At the DFT-r2SCAN level, an O atom (bonded to 3 In and 1 Zn; 3.64 Å from the defect) at interstitial H (charge -1; as H on metal; nearest metals In at 1.8 Å, In at 2.2 Å, In at 2.8 Å, Ga at 3.6 Å and In at 3.6 Å) in a-InGaZnO (In:Ga:Zn = 3:1:1) (remark: such values missed their lab check; a learned potential made the glass; the structure isn't a minimum in HSE06; usually not the lowest form at this charge; includes a lasting rearrangement of the glass) shows a ¹⁷O quadrupole coupling constant (C_Q) of 3.81 MHz and an asymmetry parameter η of the electric field gradient tensor of 0.40.

At the r²SCAN ΔSCF level, an N atom (bonded to 6 Ti at 2.15 to 2.17 Å; 3.0 Å from the defect's centre; 3.5 Å into the electrode from the electrode's outer plane that the polarization points away from) at O on N's site (3.5 Å into the electrode from the electrode's outer plane that the polarization points towards) in a stack of TiN(111)/o-Hf0.5Zr0.5O2/TiN(111) heterostructure with extra O at an areal density of 5.6 nm⁻² (remark: atoms' shifts narrowly missed their lab check; one small model of the interface; the oxide has a head-to-head domain wall) shows a Fermi-level-referenced N 1s binding energy (calibrated with one measured line) of 396.99 eV and a N 1s binding energy shift with respect to the average peak position within the electrode without the defect of 0.01 eV.

According to r²SCAN molecular dynamics, a recoiling Al atom in AlF3 (α-AlF3 structure, bonded to 6 F, 176-atom cell at 0 K, kicked about 3° off [0001], 52° from pointing at a bonded neighbour, on a line that passes 1.4 Å from the F atom 1.1 Å ahead, one trajectory after a recoil of 9.09 eV) has a time to peak potential energy of 80.5 fs, a PKA displacement at the potential energy maximum of 1.69 angstrom, a minimum Al–Al distance reached in the cell of 2.86 angstrom, a d_min(Al–F) reached in the cell of 1.53 angstrom and a minimum F–F distance reached in the cell of 2.23 angstrom.

At the rev-vdW-DF2 level, the surface reaction Rh(CH2CHCH2)3(ads) + O(ads) → Rh(CH2CHCH2)2(ads) + CH2CH(CH2)O(ads) on Rh(100) (remark: this method missed its lab check; a bond is so stretched that an adsorbate may be little more than its pieces; the barrier may be far too high, as the path may not begin at the reactant's lowest pose; the path may not begin at the reactant's pose; DFT didn't follow the whole path) shows an activation energy E_a (reference: reactants adsorbed separately) of 1.12 eV.

According to RPBE on rescaled r²SCAN geometries, the Cu-Cl complex (substitutional Cu and off-center substitutional Cl on two Ru sites) in elemental ruthenium (P63/mmc) (cell with 96 lattice sites, actual separation 3.68 Å, nominal site separation 4.27 Å, 3 bridging host atoms, Cl 3-fold coordinated to Ru) (remark: the same calculation in r2SCAN missed its lab check on indium's pairs in Cu and Ag; may include binding to the vacancy beside Cl) has a binding energy (positive for attraction) of -0.045 eV.

At the DFT-HSE06 level, vanadium substituting for Ge in rutile germanium oxide (P42/mnm) (lowest-energy configuration for each charge state) (remark: the supercell may bias an open shell's anisotropy; not checked against measurements) shows a biaxial strain coefficient of the formation energy, (001) plane, tensile strain positive, charge state q = 0 of 1 meV/% and a ∂E_form/∂ε for [100] uniaxial loading with free lateral relaxation, tensile strain positive, charge 0 of 0 meV/%.

According to LAK on r²SCAN geometries, an O atom (bonded to 2 In and 1 Ga; 2.82 Å from the defect) at an O vacancy holding one H (charge -1; as H on metal; the missing O was bonded to 3 In; nearest metals In at 1.7 Å, In at 1.7 Å, In at 2.2 Å, Zn at 3.1 Å and Zn at 3.3 Å) in amorphous InGaZnO4 with a low mass density of 4.75 g cm⁻³ (remark: such values missed their lab check; a learned potential made the glass; it may ionize in a larger cell; metals trap two of the electrons, and in HSE06 such forms are almost never as stable as charge +1) has a ¹⁷O quadrupole coupling constant (C_Q) of 2.45 MHz.

At the ωB97M-V/SMD//B3LYP-D4 level, Si–O bond cleavage in SiF3-OPO(OH)2 (a cluster model of phosphosilicate glass) by H3PO4 in aqueous solution (explicit solvation by 3 further H2O, 1 mol dm⁻³ etchant, by an associative mechanism) (remark: this method missed its lab check; the change with temperature is unreliable) shows a maximum Gibbs energy rise from the reactants or any on- or off-path minimum to a later transition state at 80 °C of 46.7 kJ mol⁻¹, a decadic logarithm of the Eyring–Polanyi rate per bond in s⁻¹ at 80 °C with etchant at 1 mol dm⁻³ of 6.0, a maximum Gibbs energy rise from the reactants or any on- or off-path minimum to a later transition state at 160 °C of 47.1 kJ mol⁻¹ and a decadic logarithm of the Eyring–Polanyi rate per bond in s⁻¹ at 160 °C with etchant at 1 mol dm⁻³ of 7.3.

At the r²SCAN+rVV10 with HSE06 band edges + a polaron self-interaction correction level, Li substituting for Zn (Li_{Zn}) in MgZnSe2 (P-4m2) (alloy with an ordered atomic arrangement) (remark: such peaks were too low in GaN; this method missed its lab check on levels) shows an emission peak energy for radiative electron capture in charge state 0 of 1.84 eV.

At the DFT-HSE06 level, the Re interstitial (Re_{i}) in elemental silicon (charge 0, spin 1/2, about D2 symmetry, nucleus: Si with 4 Si at 2.35 to 2.39 Å and 1 Re at 2.72 Å, 2.72 Å from the atom with the most spin, mean of 2 alike, the lower in axial coupling's size of 2 such) (remark: rough, as it's sensitive to the k-mesh; the isotropic part lacks core polarization) shows a ²⁹Si A-tensor principal component of least magnitude of 11.7 MHz, a ²⁹Si hyperfine parameter A_2 (principal values ordered by magnitude) of 13.3 MHz and a silicon-29 hyperfine interaction along the principal axis of strongest coupling of 14.0 MHz.

At the DFT-HSE06 level, the Mg–Sc complex (Mg_{Hf}–Sc_{Hf}) in baddeleyite-type hafnium dioxide (charge 0, spin 1/2, about C1 symmetry, nucleus: Hf with 7 O at 2.05 to 2.31 Å, 3.12 Å from the atom with the most spin) shows a ∫(ρ↑ − ρ↓) dV over the atom's Voronoi cell of -0.005 electrons and an integrated d spin density inside the atomic PAW sphere of -0.005 electrons.

At the DFT-HSE06 level, a Si dangling bond (backed by three O) with added OH near the interface of SiO2 on Si(001) (model 2) (within non-crystalline SiO2, 2.6 Å from interface no. 1) (remark: one site in one model; the site was built around H, so may be tight; a lower structure may be missing; its depth differs with its charge; not checked against measurements) shows a passivation reaction energy (negative = exothermic) with O2 and H2 molecules as reservoirs, E_F at mid-gap of Si of -5.51 eV and a ΔE_rxn for passivation (H2O in, 1/2 H2 out, E_F at Si midgap, neg. = exothermic) of -2.89 eV.

According to RPBE on r²SCAN geometries, one impact of a neutral 25 eV Ne atom on rearranged amorphous Si3N4 with F and NH (θ = 0°, impact point 0.1 Å from the uppermost Si atom, impact parameter 0.69 Å to an F at +0.6 Å and 0.10 Å to an Si at −0.8 Å relative to the top, T_s = 0 K, at the instant of maximum projectile force) (remark: not checked against measurements; one trajectory, not a mean; a learned potential made the glass) has a potential energy with respect to the substrate at rest and the projectile at infinite separation of 9.96 eV.

According to PBEsol ΔSCF on r²SCAN geometries, the Na–Zn complex (Na_{Cu}–Zn_{Cu}) in dicopper oxide (Pn-3m) (charge +1, atom: O with 1 Zn at 1.83 Å, 2 Cu at 1.83 Å and 1 Na at 2.12 Å, 1.8 Å from the defect) (remark: such values missed their lab check) has an O 1s core-level shift relative to the perfect crystal of -0.02 eV.

According to harmonic transition-state theory on RPBE//rev-vdW-DF2, MoOF4* → MoF4* + O* on Mo(110) precovered with 10.7 Si/nm² (A = 1.12 nm²) (remark: the path may rise further; only an estimate, as no saddle converged; may be too fast, as any rise to the separated fragments isn't counted; further bonds break past the saddle) has a log10 of the forward rate constant in s⁻¹ at 200 °C of 8.4, a log10 of the forward rate constant in s⁻¹ at 300 °C of 9.0, a log10 of the forward rate constant in s⁻¹ at 400 °C of 9.5 and a log10 of the reactive sticking probability at 300 °C of -5.0.

At the DFT-r2SCAN level, P21/c monoclinic Hf0.5Zr0.5O2 with 6.25% La and 6.25% Gd cation-site substitution and 3.12% compensating O-site vacancies (zero stress, one Hf14Zr14La2Gd2O62 special quasirandom structure (SQS)) (remark: not checked against measurements) shows a ⟨ε_∞⟩ of 4.63.

According to DFT-HSE06, O on P's site next to Zn on Ga's site in zinc-blende GaP (F-43m) (in its lowest form at each charge) (remark: the pair may not be bound; not checked against measurements) has an E(0/2-) - E_VBM of 1.97 eV, a pressure coefficient of ε(0/-2) − E_V of -6 meV/GPa and a d(E_C − E_T)/dp, 0/-2 level of -14 meV/GPa.

At the HSE06 on r²SCAN geometries level, an O atom (of a hydroxyl; neighbours In at 2.16 Å (which has 6 O), In at 2.24 Å (4 O); H at 0.973 Å; 0.97 Å from the defect) at interstitial H (charge -1; as a hydroxyl; nearest metals In at 2.5 Å, Ga at 2.7 Å, In at 2.8 Å, In at 2.8 Å and In at 3.1 Å) in amorphous In-Ga-O with In:Ga = 3:1 (remark: such values missed their lab check; a learned potential made the glass; metals trap two of the electrons, and in HSE06 such forms are almost never as stable as charge +1) shows a ¹⁷O quadrupole coupling constant (C_Q) of -6.54 MHz and an asymmetry parameter η of the electric field gradient tensor of 0.49.

According to HISS, a La vacancy (V_{La}) in rhombohedral lanthanum aluminum oxide (R-3c) (net magnetization 4 μB (q = +1), 3 μB (q = 0)) (remark: the spin is unsure; this method missed its lab check) has an E(+/0) - E_VBM of 0.71 eV and an E_CBM - E(+/0) of 5.45 eV.

At the DFT-r2SCAN level, an O atom (bonded to 3 Ga; 2.67 Å from the defect) at interstitial H (charge -1; as a hydroxyl; nearest metals Ga at 2.4 Å, Ga at 2.5 Å, Ga at 2.8 Å, Ga at 3.0 Å and Ga at 3.2 Å) in amorphous Ga-Zn-O with Ga:Zn = 5:1 (remark: not checked against measurements; a learned potential made the glass; metals trap two of the electrons; includes a lasting rearrangement of the glass; without the cell's charged background, about 0.2 eV higher per unit of positive charge; with the core hole its sign may differ) shows an initial-state contribution to the O 1s binding energy shift from the average over O atoms in the defect-free film of -0.61 eV and an O 1s binding energy shift in the initial-state approximation, relative to the same atom without the defect of 0.00 eV.

According to RPBE ΔSCF on r²SCAN+rVV10 geometries, a C atom (in C4H10AlO; bonded to 3 H and C; one of 2 alike) of the adsorbed product of the step N-H* + AlMe2(OiPr) → N-AlMe(OiPr)* + CH4 on TiN(111), with a full layer of NH in the places of the next N (coverage 1.08 per nm²) (remark: its lab check passed, but had no case like this; an idealized termination; the product may have lower forms; the hole is probably overscreened in this small cell) has a C 1s BE (vs. E_F, one-point calibration to experiment) of 285.85 eV.

At the r²SCAN ΔSCF on r²SCAN+rVV10 geometries level, a surface Zn atom (bonded to 3 O, and to O of the adsorbate; 1.5 Å below the adsorbate-free surface's top heavy atom) beside the adsorbed product of the step O-Sn(iPr)(NMe2)2* + H2O → O-Sn(iPr)(NMe2)(OH)* + HNMe2 (earlier: Sn(iPr)(NMe2)3 binds at O-H and loses NMe2 as HNMe2) on (0001) face of wurtzite-structure ZnO after hydroxylation, carrying 5.6 OH bridges per nm² (adsorbed at an areal density of 0.92/nm²) (remark: its lab check passed, but had no case like this; the slab has an unscreened polarization field; the slab's own field lowers the top's lines by roughly 0.2 eV against the substrate's; the product may have lower forms) shows a zinc 2p3/2 core-electron binding energy shift (ΔCEBE) from the same level in the substrate of -0.08 eV and an initial-state part of BE(Zn 2p3/2) − BE(substrate Zn 2p3/2) of -0.16 eV.

At the rev-vdW-DF2 level, AlH(CH3) adsorbed on Al-terminated γ-TiAl(110) precovered with 3.7 CH3CH(CH3)O per nm² (A = 1.37 nm²) (remark: the layer rearranges into a higher form than its reference, and a lower one may exist; the search may have missed a lower arrangement of the layer) shows a net QTAIM charge on the adsorbate of -0.06 e, a work function change upon adsorption, ΔΦ of 0.11 eV and a highest harmonic wavenumber of the adsorbate of 3004 cm⁻¹.

At the rev-vdW-DF2 level, the Al(C2H5)Cl2* → Al(C2H5)Cl* + Cl* step on the (001) face of Al/Cu-terminated η2-CuAl, indexed with b < c < a (remark: this method missed its lab check) shows an energy barrier for the surface reaction from the adsorbed initial state of 0.52 eV and an energy of the activated complex relative to the reactant in the gas phase of -1.62 eV.